amorphous InGaZnO4 with a low mass density of 5.24 g cm⁻³, In atom (neighbours O at 2.08, 2.09, 2.16 and 2.16 Å; H at 1.87 Å; nearest metal Ga at 3.17 Å; 1.87 Å from the defect) at an O vacancy holding one H (charge +1; as H on metal; the missing O was bonded to 2 In and 1 Ga; nearest metals In at 2.0 Å, Ga at 2.0 Å, In at 2.1 Å, Ga at 3.0 Å and In at 3.5 Å) / r2SCAN (remark: not checked against measurements; a learned potential made the glass; without the cell's charged background, about 0.2 eV higher per unit of positive charge; with the core hole its sign may differ) / initial-state In 1s binding energy relative to the average for indium in the defect-free film 0.29 eV / defect-induced initial-state shift in the In 1s binding energy of the same atom 0.16 eV
amorphous 3:1:1 indium-gallium-zinc oxide, In atom (with a share of the trapped electrons; neighbours O at 2.04, 2.15, 2.19 and 2.53 Å; nearest metal Ga at 2.67 Å; 2.87 Å from the defect) at an O vacancy holding one H (charge -1; as H on metal; the missing O was bonded to 3 In and 1 Ga; nearest metals Ga at 1.7 Å, In at 2.4 Å, In at 2.6 Å, In at 2.9 Å and In at 3.4 Å) / r2SCAN (remark: not checked against measurements; a learned potential made the glass; it may ionize in a larger cell; metals trap two of the electrons, and in HSE06 such forms are almost never as stable as charge +1; includes a lasting rearrangement of the glass; without the cell's charged background, about 0.2 eV higher per unit of positive charge; with the core hole its sign may differ) / initial-state In 1s binding energy relative to the average for indium in the defect-free film -0.02 eV / defect-induced initial-state shift in the In 1s binding energy of the same atom -0.27 eV
amorphous indium gallium oxide with an atomic In:Ga ratio of 3:1, In atom (bonded to 5 O; 3.46 Å from the defect) at interstitial H (charge +1; as a hydroxyl; nearest metals Ga at 2.5 Å, In at 2.7 Å, Ga at 2.9 Å, Ga at 3.2 Å and In at 3.2 Å) / r2SCAN (remark: not checked against measurements; a learned potential made the glass; without the cell's charged background, about 0.2 eV higher per unit of positive charge; with the core hole its sign may differ) / initial-state In 1s binding energy relative to the average for indium in the defect-free film 0.04 eV / defect-induced initial-state shift in the In 1s binding energy of the same atom 0.07 eV
amorphous In-Ga-Zn oxide (In:Ga:Zn = 2:1:1), In atom (bonded to 5 O; 3.55 Å from the defect) at interstitial H (charge -1; as a hydroxyl; nearest metals Ga at 2.5 Å, Ga at 2.6 Å, In at 2.8 Å, Ga at 3.1 Å and Ga at 3.1 Å) / r2SCAN (remark: not checked against measurements; a learned potential made the glass; it may ionize in a larger cell; metals trap two of the electrons, and in HSE06 such forms are almost never as stable as charge +1; includes a lasting rearrangement of the glass; without the cell's charged background, about 0.2 eV higher per unit of positive charge; with the core hole its sign may differ) / initial-state In 1s binding energy relative to the average for indium in the defect-free film 0.18 eV / defect-induced initial-state shift in the In 1s binding energy of the same atom -0.04 eV
amorphous 4:2:3 indium-gallium-zinc oxide, In atom (neighbours O at 2.05, 2.05, 2.06 and 2.16 Å; nearest metal Zn at 3.24 Å; 3.5 Å from the defect) at an O vacancy (charge +2; the missing O was bonded to 2 In, 1 Ga and 1 Zn; nearest metals Zn at 2.0 Å, In at 2.2 Å, Ga at 2.3 Å, In at 2.6 Å and Zn at 3.1 Å) / r2SCAN (remark: not checked against measurements; a learned potential made the glass; without the cell's charged background, about 0.2 eV higher per unit of positive charge; with the core hole its sign may differ) / initial-state In 1s binding energy relative to the average for indium in the defect-free film 0.76 eV / defect-induced initial-state shift in the In 1s binding energy of the same atom 0.53 eV
amorphous indium zinc oxide with an atomic In:Zn ratio of 1:2, In atom (bonded to 5 O; 3.84 Å from the defect) at an O vacancy (charge 0; the missing O was bonded to 2 In and 3 Zn; nearest metals Zn at 2.0 Å, In at 2.0 Å, Zn at 2.1 Å, In at 2.2 Å and Zn at 2.5 Å) / r2SCAN (remark: not checked against measurements; a learned potential made the glass; it may ionize in a larger cell; with the core hole its sign may differ) / initial-state In 1s binding energy relative to the average for indium in the defect-free film 0.16 eV / defect-induced initial-state shift in the In 1s binding energy of the same atom -0.09 eV
amorphous 3:1:2 indium-gallium-zinc oxide, In atom (neighbours O at 2.09, 2.13, 2.30 and 2.34 Å; H at 1.74 Å; nearest metal Ga at 3.07 Å; 1.74 Å from the defect) at interstitial H (charge -1; as H on metal; nearest metals In at 1.7 Å, Ga at 2.9 Å, In at 3.0 Å, In at 3.4 Å and In at 3.4 Å) / r2SCAN (remark: not checked against measurements; a learned potential made the glass; usually not the lowest form at this charge; without the cell's charged background, about 0.2 eV higher per unit of positive charge; with the core hole its sign may differ) / initial-state In 1s binding energy relative to the average for indium in the defect-free film 0.12 eV / defect-induced initial-state shift in the In 1s binding energy of the same atom -0.19 eV
amorphous 4:1:1 indium-gallium-zinc oxide, In atom (bonded to 4 O; 1.74 Å from the defect) at an O vacancy holding one H (charge -1; as H on metal; the missing O was bonded to 4 In; nearest metals Ga at 1.7 Å, In at 1.7 Å, In at 1.8 Å, In at 3.2 Å and Zn at 3.6 Å) / r2SCAN (remark: not checked against measurements; a learned potential made the glass; it may ionize in a larger cell; metals trap two of the electrons, and in HSE06 such forms are almost never as stable as charge +1; without the cell's charged background, about 0.2 eV higher per unit of positive charge; with the core hole its sign may differ) / initial-state In 1s binding energy relative to the average for indium in the defect-free film -0.04 eV / defect-induced initial-state shift in the In 1s binding energy of the same atom 0.22 eV
amorphous indium zinc oxide with an atomic In:Zn ratio of 2:1, In atom (bonded to 6 O; 3.16 Å from the defect) at interstitial H (charge -1; as H on metal; nearest metals Zn at 1.7 Å, In at 1.8 Å, Zn at 3.0 Å, In at 3.2 Å and In at 3.3 Å) / r2SCAN (remark: not checked against measurements; a learned potential made the glass; usually not the lowest form at this charge; without the cell's charged background, about 0.2 eV higher per unit of positive charge; with the core hole its sign may differ) / initial-state In 1s binding energy relative to the average for indium in the defect-free film -0.05 eV / defect-induced initial-state shift in the In 1s binding energy of the same atom 0.04 eV
amorphous 3:2:1 indium-gallium-zinc oxide, In atom (bonded to 5 O; to 6 O without the defect; 3.00 Å from the defect) at interstitial H (charge -1; as a hydroxyl; nearest metals Ga at 2.4 Å, Zn at 2.6 Å, In at 2.7 Å, Ga at 2.8 Å and In at 2.9 Å) / r2SCAN (remark: not checked against measurements; a learned potential made the glass; it may ionize in a larger cell; metals trap two of the electrons, and in HSE06 such forms are almost never as stable as charge +1; without the cell's charged background, about 0.2 eV higher per unit of positive charge; with the core hole its sign may differ) / initial-state In 1s binding energy relative to the average for indium in the defect-free film 0.19 eV / defect-induced initial-state shift in the In 1s binding energy of the same atom 0.80 eV
amorphous 1:1:2 indium-gallium-zinc oxide, In atom (bonded to 6 O; 3.97 Å from the defect) at an O vacancy (charge +2; the missing O was bonded to 2 Ga and 1 Zn; nearest metals Ga at 2.1 Å, Zn at 2.4 Å, Zn at 3.1 Å, Ga at 3.2 Å and Zn at 3.5 Å) / r2SCAN (remark: not checked against measurements; a learned potential made the glass; without the cell's charged background, about 0.2 eV higher per unit of positive charge; with the core hole its sign may differ) / initial-state In 1s binding energy relative to the average for indium in the defect-free film 0.21 eV / defect-induced initial-state shift in the In 1s binding energy of the same atom 0.37 eV
amorphous 5:1:6 indium-gallium-zinc oxide, In atom (bonded to 4 O; to 5 O without the defect; 2.45 Å from the defect) at an O vacancy (charge 0; the missing O was bonded to 2 In and 2 Zn; nearest metals Zn at 2.1 Å, In at 2.3 Å, Zn at 2.3 Å, In at 2.5 Å and Zn at 2.9 Å) / r2SCAN (remark: not checked against measurements; a learned potential made the glass; it may ionize in a larger cell; with the core hole its sign may differ) / initial-state In 1s binding energy relative to the average for indium in the defect-free film 0.44 eV / defect-induced initial-state shift in the In 1s binding energy of the same atom 0.62 eV
amorphous 2:1:2 indium-gallium-zinc oxide, In atom (bonded to 5 O; to 6 O without the defect; 2.50 Å from the defect) at an O vacancy (charge 0; the missing O was bonded to 3 In and 1 Ga; nearest metals Ga at 1.8 Å, In at 2.0 Å, In at 2.4 Å, In at 2.5 Å and Ga at 3.5 Å) / r2SCAN (remark: not checked against measurements; a learned potential made the glass; with the core hole its sign may differ) / initial-state In 1s binding energy relative to the average for indium in the defect-free film 0.09 eV / defect-induced initial-state shift in the In 1s binding energy of the same atom 0.16 eV
amorphous indium gallium oxide with an atomic In:Ga ratio of 1:1, In atom (bonded to 5 O; to 6 O without the defect; 3.77 Å from the defect) at an O vacancy holding one H (charge -1; as H on metal; the missing O was bonded to 1 In and 2 Ga; nearest metals In at 1.5 Å, Ga at 1.7 Å, Ga at 2.7 Å, Ga at 3.5 Å and In at 3.7 Å) / r2SCAN (remark: not checked against measurements; a learned potential made the glass; metals trap two of the electrons, and in HSE06 such forms are almost never as stable as charge +1; without the cell's charged background, about 0.2 eV higher per unit of positive charge; with the core hole its sign may differ) / initial-state In 1s binding energy relative to the average for indium in the defect-free film -0.28 eV / defect-induced initial-state shift in the In 1s binding energy of the same atom 0.14 eV
amorphous In-Ga-Zn oxide (In:Ga:Zn = 1:3:2), In atom (bonded to 5 O; 3.95 Å from the defect) at interstitial H (charge +1; as a hydroxyl; nearest metals Zn at 2.5 Å, In at 2.7 Å, Zn at 2.8 Å, Ga at 3.0 Å and Zn at 3.0 Å) / r2SCAN (remark: not checked against measurements; a learned potential made the glass; without the cell's charged background, about 0.2 eV higher per unit of positive charge; with the core hole its sign may differ) / initial-state In 1s binding energy relative to the average for indium in the defect-free film 0.42 eV / defect-induced initial-state shift in the In 1s binding energy of the same atom 0.01 eV